Crystal  Symmetry  Case  Functional  Remark  Surface energy [J/m²]
(100) MnTiW2 surface  P4/nmm  8.6 Å thick film  r2SCAN  doubtful: a missing or small moment may come from starting with too little spin, or none  3.10
Ti5In  P-62m  (10-10) surface, 13.1 Å film  PBEsol  -  2.27
(001) Rb2SnSrTe4 surface  I-42m  15.9 Å thick film  HSE06  -  0.42
(110) Al2LaY surface  P4/mmm  5.2 Å thick film  r2SCAN  -  1.00
Ti5TaRu6  Immm  (001) surface, 19.5 Å film  r2SCAN+SOC  doubtful: it includes the strain energy of another functional's geometry  2.66
(110) AlGaIn2S6 surface  C2/c  8.3 Å thick film  BLYP  doubtful: it includes the strain energy of another functional's geometry  0.31
YTaO4  Pmn21  (110) surface, 9.7 Å film  r2SCAN  doubtful: the cells may differ in a second way, such as a distortion that only some of them made, so their differences needn't come from the stated change  0.62
In3GaAs4  P3m1  (11-20) surface, 4.2 Å film  PBEsol  -  0.43
(001) wolframite-type indium vanadate surface  P2/c  7.4 Å thick film  PBEsol  -  1.08
PtSTe  P21/m  (010) surface, 13.6 Å film  HSE06  doubtful: it includes the strain energy of another functional's geometry  0.94
(010) Al2GaHf3PdRh2 surface  Amm2  12.4 Å thick film  PBEsol  -  2.39
(110) N5ScZr4 surface  I4/m  20.3 Å thick film  HSE06  doubtful: it includes the strain energy of another functional's geometry  2.30
Ti5Mo  P-1  (110) surface, 10.5 Å film  PBEsol  -  2.41
(11-20) AlLaSi2 surface  P-3m1  8.3 Å thick film  HSE06  doubtful: it includes the strain energy of another functional's geometry  0.96
Ba2Au6Ge3  P-62m  (10-10) surface, 13.6 Å film  r2SCAN+SOC  doubtful: it includes the strain energy of another functional's geometry  0.51
MnFe3PtNi3  P4mm  (110) surface, 9.2 Å film  WC  doubtful: it includes the strain energy of another functional's geometry  2.55
(100) GaPd2SnSr surface  P4/nmm  9.2 Å thick film  PBEsol  -  0.92
(110) Al5Fe4Ni surface  P4/mmm  6.1 Å thick film  PBEsol  -  2.31
(100) Al2TiV surface  I4/mmm  5.8 Å thick film  r2SCAN  doubtful: the cells may be in different spin or electronic states, so their differences needn't come from the stated change  1.76
(001) IrMg2Zn2 surface  C2/c  6.6 Å thick film  r2SCAN  -  1.29
In2Ga2AsSb3  P3m1  (11-20) surface, 11.0 Å film  r2SCAN+D3(BJ)  -  0.44
(110) MnRh2Sc surface  Fm-3m  4.4 Å thick film  SevenNet-l3i5 (machine-learned potential)  -  1.56
MgY2Sc  P4mm  (110) surface, 12.4 Å film  HSE06  doubtful: it includes the strain energy of another functional's geometry  1.00
(110) CaRh5Y4 surface  P4/mmm  4.8 Å thick film  HSE06  doubtful: it includes the strain energy of another functional's geometry  1.19